Computed values

Crystal  Space group  System  Functional  Remark  Result
(100) YScAs surface  P4/nmm  4.1 Å film  LDA  doubtful: it includes the strain energy of another functional's geometry  surface energy 1.39 J/m2
(100) TaWN surface  P4/nmm  9.2 Å film  r2SCAN  -  work function 3.83 eV
CaPt5Sb  P-1  substitutional Sn impurity at the Sb site, 1 in 6  OFR2  doubtful: the cells may differ in a second way, such as a distortion that only some of them made, so their differences needn't come from the stated change  density of states within about 0.4 eV of the Fermi level 0.626 states/eV per atom
ScRuGa5  P4/mmm  neutral Sc vacancy, 28-atom cell, from the pure elements  r2SCAN  -  defect formation energy 2.83 eV